Calculated properties

- MgCdHgSe<sub>3</sub> (C222<sub>1</sub>), lattice fixed to that of MgCdHgS<sub>3</sub>: r2SCAN G<sub>H</sub> 14.37 GPa, modulus of elasticity (Hill average) 39.81 GPa, Poisson's ratio from the Hill-averaged bulk and shear moduli 0.385, aggregate compressional wave velocity V<sub>P</sub> 3.451 km/s, v<sub>t</sub> (polycrystal) 1.493 km/s
- InGa<sub>6</sub>Sb<sub>7</sub> (R3m): PET-OMat-S (machine-learned potential) G<sub>H</sub> 25.90 GPa, modulus of elasticity (Hill average) 64.46 GPa, C<sub>11</sub> 79.85 GPa, C<sub>12</sub> 24.90 GPa, C<sub>13</sub> 20.26 GPa, C<sub>33</sub> 87.97 GPa
- ScMn<sub>2</sub>In<sub>4</sub> (I4/mmm): MACE-MPA-0 (machine-learned potential) G<sub>H</sub> 33.28 GPa, modulus of elasticity (Hill average) 84.75 GPa, C<sub>11</sub> 99.26 GPa, C<sub>12</sub> 56.80 GPa, C<sub>13</sub> 30.11 GPa, C<sub>33</sub> 128.5 GPa
- BaNiGe<sub>3</sub> (I4mm): MACE-MPA-0 (machine-learned potential) G<sub>H</sub> 37.55 GPa, modulus of elasticity (Hill average) 94.91 GPa, C<sub>11</sub> 120.2 GPa, C<sub>12</sub> 42.65 GPa, C<sub>13</sub> 40.98 GPa, C<sub>33</sub> 113.1 GPa
- CSe<sub>2</sub> (P4<sub>2</sub>/mnm), pressurized to 0.5 GPa: r2SCAN+D3(BJ) G<sub>H</sub> 2.90 GPa, modulus of elasticity (Hill average) 7.83 GPa, C<sub>11</sub> 9.44 GPa, C<sub>12</sub> 7.82 GPa, C<sub>13</sub> 8.03 GPa
- MgMnPd<sub>6</sub> (I4mm): PET-OMat-S (machine-learned potential) G<sub>H</sub> 43.49 GPa, modulus of elasticity (Hill average) 117.4 GPa, C<sub>11</sub> 159.4 GPa, C<sub>12</sub> 112.3 GPa, C<sub>13</sub> 118.5 GPa, C<sub>33</sub> 156.9 GPa
- Ti3MoNi4 (R-3m): MACE-MPA-0 (machine-learned potential) G<sub>H</sub> 31.79 GPa, modulus of elasticity (Hill average) 89.53 GPa, C<sub>11</sub> 217.6 GPa, C<sub>12</sub> 149.3 GPa, C<sub>13</sub> 118.5 GPa, C<sub>33</sub> 251.4 GPa
- Hf<sub>3</sub>Co<sub>8</sub>Au (R3m): MACE-MPA-0 (machine-learned potential) G<sub>H</sub> 66.43 GPa, modulus of elasticity (Hill average) 177.4 GPa, C<sub>11</sub> 275.1 GPa, C<sub>12</sub> 138.1 GPa, C<sub>13</sub> 130.6 GPa, C<sub>33</sub> 271.4 GPa
- Ca4HgPb2 (R-3m): SevenNet-l3i5 (machine-learned potential) G<sub>H</sub> 11.80 GPa, modulus of elasticity (Hill average) 31.34 GPa, C<sub>11</sub> 47.13 GPa, C<sub>12</sub> 23.74 GPa, C<sub>13</sub> 20.54 GPa, C<sub>33</sub> 48.99 GPa
- BaMg<sub>5</sub>Cd<sub>2</sub> (Immm): MACE-MPA-0 (machine-learned potential) G<sub>H</sub> 15.65 GPa, modulus of elasticity (Hill average) 39.72 GPa, Poisson's ratio from the Hill-averaged bulk and shear moduli 0.269, aggregate compressional wave velocity V<sub>P</sub> 3.690 km/s, v<sub>t</sub> (polycrystal) 2.074 km/s, Debye temperature from elastic constants 227.3 K
- Pt<sub>5</sub>Cu<sub>7</sub> (Cmmm): SevenNet-l3i5 (machine-learned potential) G<sub>H</sub> 45.59 GPa, modulus of elasticity (Hill average) 127.0 GPa, Poisson's ratio from the Hill-averaged bulk and shear moduli 0.393, aggregate compressional wave velocity V<sub>P</sub> 4.234 km/s, v<sub>t</sub> (polycrystal) 1.778 km/s, Debye temperature from elastic constants 250.6 K
- Hf<sub>4</sub>CoGa<sub>3</sub> (Pmm2): PET-OMat-S (machine-learned potential) G<sub>H</sub> 50.16 GPa, modulus of elasticity (Hill average) 133.0 GPa, Poisson's ratio from the Hill-averaged bulk and shear moduli 0.325, aggregate compressional wave velocity V<sub>P</sub> 4.151 km/s, v<sub>t</sub> (polycrystal) 2.112 km/s, Debye temperature from elastic constants 268.2 K
- NiAgCuAl (Pmmm): EAM (force field) (remark: doubtful: it relaxed to a cell whose proportions differ from the given one's by over 8%) G<sub>H</sub> 35.51 GPa, modulus of elasticity (Hill average) 96.91 GPa, Poisson's ratio from the Hill-averaged bulk and shear moduli 0.365, aggregate compressional wave velocity V<sub>P</sub> 4.770 km/s, v<sub>t</sub> (polycrystal) 2.202 km/s, Debye temperature from elastic constants 302.3 K
- LuTaN<sub>2</sub> (P6<sub>3</sub>/mmc): PET-OMAD-S (machine-learned potential) G<sub>H</sub> 173.3 GPa, modulus of elasticity (Hill average) 419.4 GPa, C<sub>11</sub> 469.2 GPa, C<sub>12</sub> 146.1 GPa, C<sub>13</sub> 121.4 GPa, C<sub>33</sub> 453.3 GPa
- Ba<sub>2</sub>Ti<sub>2</sub>O<sub>5</sub> (Pmmm): MACE-MPA-0 (machine-learned potential) G<sub>H</sub> 76.72 GPa, modulus of elasticity (Hill average) 191.9 GPa, Poisson's ratio from the Hill-averaged bulk and shear moduli 0.251, aggregate compressional wave velocity V<sub>P</sub> 6.403 km/s, v<sub>t</sub> (polycrystal) 3.694 km/s, Debye temperature from elastic constants 497.6 K
- MgCdMn<sub>4</sub>S<sub>2</sub>Se<sub>4</sub> (P1): MACE-MPA-0 (machine-learned potential) (remark: not the ground state) G<sub>H</sub> 12.91 GPa, modulus of elasticity (Hill average) 35.30 GPa, Poisson's ratio from the Hill-averaged bulk and shear moduli 0.367, aggregate compressional wave velocity V<sub>P</sub> 3.937 km/s, v<sub>t</sub> (polycrystal) 1.807 km/s, Debye temperature from elastic constants 205.2 K
- MgMo5Se8 (F-43m): PET-OMat-S (machine-learned potential) G<sub>H</sub> 28.13 GPa, modulus of elasticity (Hill average) 77.20 GPa, C<sub>11</sub> 125.8 GPa, C<sub>12</sub> 88.21 GPa, C<sub>44</sub> 36.85 GPa, Poisson's ratio from the Hill-averaged bulk and shear moduli 0.372
- Zr<sub>2</sub>Sn (P6<sub>3</sub>/mmc), lattice fixed to that of Ti<sub>2</sub>Sn: HSE06 G<sub>H</sub> 110.1 GPa, modulus of elasticity (Hill average) 286.6 GPa, C<sub>11</sub> 422.7 GPa, C<sub>12</sub> 205.9 GPa, C<sub>13</sub> 118.6 GPa, C<sub>33</sub> 439.1 GPa
- Pd<sub>7</sub>PbSb<sub>2</sub> (Fmmm): PET-OMat-S (machine-learned potential) G<sub>H</sub> 29.65 GPa, modulus of elasticity (Hill average) 82.08 GPa, Poisson's ratio from the Hill-averaged bulk and shear moduli 0.384, aggregate compressional wave velocity V<sub>P</sub> 3.860 km/s, v<sub>t</sub> (polycrystal) 1.675 km/s, Debye temperature from elastic constants 211.9 K
- K5AuBi2 (R-3m): MACE-MPA-0 (machine-learned potential) G<sub>H</sub> 5.42 GPa, modulus of elasticity (Hill average) 14.56 GPa, C<sub>11</sub> 26.94 GPa, C<sub>12</sub> 13.36 GPa, C<sub>13</sub> 6.38 GPa, C<sub>33</sub> 32.91 GPa
- CdIrF<sub>6</sub> (R-3): r2SCAN G<sub>H</sub> 13.29 GPa, modulus of elasticity (Hill average) 34.60 GPa, C<sub>11</sub> 38.59 GPa, C<sub>12</sub> 15.50 GPa, C<sub>13</sub> 27.82 GPa, C<sub>33</sub> 60.19 GPa
- ordered CdSe<sub>0.125</sub>Te<sub>0.875</sub> (Pmm2): MACE-MPA-0 (machine-learned potential) G<sub>H</sub> 12.07 GPa, modulus of elasticity (Hill average) 32.36 GPa, Poisson's ratio from the Hill-averaged bulk and shear moduli 0.340, aggregate compressional wave velocity V<sub>P</sub> 3.036 km/s, v<sub>t</sub> (polycrystal) 1.494 km/s, Debye temperature from elastic constants 151.4 K
- InAlTe2 (I4/mcm): SevenNet-l3i5 (machine-learned potential) G<sub>H</sub> 7.41 GPa, modulus of elasticity (Hill average) 19.17 GPa, Poisson's ratio from the Hill-averaged bulk and shear moduli 0.293, aggregate compressional wave velocity V<sub>P</sub> 2.236 km/s, v<sub>t</sub> (polycrystal) 1.209 km/s, Debye temperature from elastic constants 125.9 K
- ordered InP<sub>0.5</sub>As<sub>0.5</sub> (P3m1): PBEsol G<sub>H</sub> 28.32 GPa, modulus of elasticity (Hill average) 73.44 GPa, C<sub>11</sub> 101.5 GPa, C<sub>12</sub> 45.02 GPa, C<sub>13</sub> 32.90 GPa, C<sub>33</sub> 116.9 GPa
- Ca<sub>3</sub>Ag<sub>3</sub>As<sub>2</sub>Sb (P-62m): r2SCAN G<sub>H</sub> 38.04 GPa, modulus of elasticity (Hill average) 95.15 GPa, C<sub>11</sub> 107.8 GPa, C<sub>12</sub> 33.50 GPa, C<sub>13</sub> 42.92 GPa, C<sub>33</sub> 119.9 GPa
- Mg<sub>3</sub>Cu<sub>4</sub>Al (I4/mmm): PET-OMat-S (machine-learned potential) G<sub>H</sub> 41.89 GPa, modulus of elasticity (Hill average) 106.8 GPa, C<sub>11</sub> 156.4 GPa, C<sub>12</sub> 16.73 GPa, C<sub>13</sub> 65.60 GPa, C<sub>33</sub> 103.5 GPa
- TiTa<sub>2</sub>Mo (P4/mmm): EAM (force field) G<sub>H</sub> 66.71 GPa, modulus of elasticity (Hill average) 177.7 GPa, relative total energy (Immm phase taken as zero) 10.73 meV per atom, Poisson's ratio from the Hill-averaged bulk and shear moduli 0.332, aggregate compressional wave velocity V<sub>P</sub> 4.667 km/s, v<sub>t</sub> (polycrystal) 2.341 km/s
- LaYP2 (R-3m): MACE-MPA-0 (machine-learned potential) G<sub>H</sub> 52.49 GPa, modulus of elasticity (Hill average) 128.3 GPa, C<sub>11</sub> 140.6 GPa, C<sub>12</sub> 38.13 GPa, C<sub>13</sub> 48.14 GPa, C<sub>33</sub> 142.6 GPa
- ZrNi<sub>3</sub>Ge<sub>2</sub> (P6<sub>3</sub>/mmc): PET-OMat-S (machine-learned potential) G<sub>H</sub> 57.75 GPa, modulus of elasticity (Hill average) 154.3 GPa, C<sub>11</sub> 260.6 GPa, C<sub>12</sub> 160.7 GPa, C<sub>13</sub> 103.1 GPa, C<sub>33</sub> 192.6 GPa
- RbIF6 (R-3m): PBEsol G<sub>H</sub> 6.69 GPa, modulus of elasticity (Hill average) 17.45 GPa, C<sub>11</sub> 29.12 GPa, C<sub>12</sub> 14.07 GPa, C<sub>13</sub> 6.04 GPa
- V<sub>5</sub>Mo<sub>4</sub> (P-3m1), lattice fixed to that of Nb<sub>5</sub>Mo<sub>4</sub>: PET-OMat-S (machine-learned potential) G<sub>H</sub> 23.69 GPa, modulus of elasticity (Hill average) 65.40 GPa, C<sub>11</sub> 119.2 GPa, C<sub>12</sub> 63.83 GPa, C<sub>13</sub> 85.53 GPa, C<sub>33</sub> 117.8 GPa
- Al<sub>2</sub>BP<sub>2</sub>As (I-4m2): PBEsol G<sub>H</sub> 53.35 GPa, modulus of elasticity (Hill average) 135.3 GPa, C<sub>11</sub> 175.3 GPa, C<sub>12</sub> 36.44 GPa, C<sub>13</sub> 68.38 GPa